Calculated properties

We ran EAM (force field) on θ-Al2Cu (space group I4/mcm) (-2.25% uniaxial strain along [100], other dimensions held) and found that its energy relative to the unstrained cell is 5.009 meV/atom and its uniaxial stress, positive in tension is -4.848 GPa.
We ran HSE06+D3 on orthorhombic C6H10N2O4 (space group Ibam, #72) and found that its calculated band gap is 2.41 eV.
When tetragonal B3CNi8 (space group P422, #89) (+2.4% (110) biaxial strain, out-of-plane dimension fixed) is calculated with DFT (PBEsol), the density of states within about 0.4 eV of the Fermi level is 0.658 states/eV per atom, the energy relative to the unstrained cell is 17.67 meV/atom and the mean in-plane stress, positive in tension is 13.10 GPa.
When monoclinic In3Ni4Pd3 (space group P2/m, #10) is calculated with MACE-MPA-0 (machine-learned potential) (remark: without LO-TO splitting), the highest zone-center phonon frequency is 220 cm-1.
When orthorhombic NbPt3 (space group Pmmn, #59) (+0.5% isotropic strain within the (001) plane) is calculated with DFT (PBEsol), the calculated band gap is 0.00 eV.
We ran hybrid DFT (HSE06) on orthorhombic Cu2Lu2PbS6Sr (space group Amm2, #38) and found that its volume is 21.2 Å³/atom.
When rhombohedral C4Cl3CoO4Pb (space group R3, #146) (at the lattice parameters of C4Cl3CoO4Ge) is calculated with rVV10, the mean electron effective mass is 1.77 m_e.
When tetragonal FeMn2Sn (space group P4/mmm, #123) is calculated with MACE-MPA-0 (machine-learned potential), the lowest optical phonon at the zone centre (negative if imaginary) is 123.8 cm⁻¹.